Q: What does GAM give for ZnWO4 in P2/c (-1% biaxial strain in the (010) plane)?
A: The conduction-band effective mass is 1.34 m0.

Task: estimate the HSE06 result for CsRbCdFeH6 in P3m1 (on the lattice of CsRbMgFeH6).
Answer: conduction-band effective mass 1.09 m0

Task: estimate the r2SCAN result for ordered Sc0.6In0.2Al0.2N in R3m.
Answer: conduction-band effective mass 0.50 m0

Task: estimate the r²SCAN+D4 result for kyanite (Al2SiO5) in P-1 (-2.4% uniaxial strain along [100]).
Answer: conduction-band effective mass 0.42 m0

Q: What does PBEsol give for PbMgLa2O5 in Immm?
A: The conduction-band effective mass is 0.43 m0.

Q: What does r2SCAN give for LiFeC2O6 in R-3 (remark: not the ground state; doubtful)?
A: The conduction-band effective mass is 4.44 m0.

Q: What does r2SCAN give for ordered In0.5Ga0.5BP2 in P1?
A: The conduction-band effective mass is 0.26 m0.

Q: What does PBEsol give for FrAg3S2 in P-3m1 (remark: doubtful)?
A: The conduction-band effective mass is 0.44 m0.

Task: estimate the r²SCAN+rVV10 result for C4H11NO2Se in Pmn2_1.
Answer: conduction-band effective mass 1.00 m0

Q: What does WC give for SrCa2Te3 in P-3m1?
A: The conduction-band effective mass is 0.34 m0.

Task: estimate the HSE06 result for Al5InP2As4 in P3m1 (+2% uniaxial strain along [1-100]).
Answer: conduction-band effective mass 0.33 m0

Task: estimate the MGGAC result for Al2CO in R-3m.
Answer: conduction-band effective mass 0.32 m0